Simulation summary

Q: What does PBEsol ΔSCF on r²SCAN+rVV10 geometries give for a surface Cu atom (bonded to 8 Cu, and to N of the adsorbate; 0.1 Å above the adsorbate-free surface's top heavy atom; one of 4 alike) beside intact adsorbed NO on bare (100)-oriented copper surface (at a coverage of 0.99/nm²)?
A: The core-level Cu 2p3/2 binding energy (from the Fermi level, calibrated to one measured line) is 932.68 eV and the core-level Cu 2p3/2 binding-energy shift (relative to the substrate's own line) is -0.13 eV.